DFT results

Compound, Space group, Case, Functional, Result
Cu₂SSe, "P3m1, No. 156", -, PBEsol+SOC, density of states within about 0.4 eV of the Fermi level 0.351 states/eV per atom
demicheleite-(I) (BiSI), -, "-4.5% strain along [100], no Poisson relaxation", r²SCAN+D3(BJ), "hole mass (harmonic mean over directions) 1.286 m_e; energy relative to the unstrained cell 7.984 meV/atom; uniaxial stress, positive in tension -1.945 GPa"
ZrSe₂, -, sheet, PBE, electron affinity 5.2 eV
bcc Au, -, -, PBE, density of states within about 0.2 eV of the Fermi level 0.291 states/eV per atom; mean Fermi velocity 13.75 10⁵ m/s; elastic constant C11 131.3 GPa; elastic constant C12 140.9 GPa; elastic constant C44 55.22 GPa
BiYO3, Pmm2, -, PBE+D3(BJ), volume 17 Å³/atom
α-AgAlO₂, -, -, SevenNet-0 (machine-learned potential), shear modulus (Hill average) 51.24 GPa; Young's modulus (Hill average) 137.8 GPa; elastic constant C11 263.6 GPa; elastic constant C12 83.06 GPa; elastic constant C13 63.26 GPa; elastic constant C33 399.9 GPa
Al₂SeS, "P-6m2, No. 187", -, HSE06, calculated smallest direct gap 3.150 eV
In₂TeSe, "R3m, No. 160", -, r²SCAN+D3(BJ), formation energy -0.5 eV/atom